Calculated properties

[r2SCAN+rVV10] La/Cl co-substituted anatase TiO2 with 1 La on the Ti sublattice and 1 Cl on the O sublattice per 16 f.u., most stable configuration found, fully relaxed cell, P1 symmetry (remark: not checked against measurements): average length of the bonds to lanthanum = 2.369 Å, minimum La bond distance d_min = 2.297 Å, ECoN(La) = 5.8, maximum atomic displacement of La relative to its ideal position = 0.19 Å, average length of the bonds to titanium = 1.919 Å, minimum Ti bond distance d_min = 1.699 Å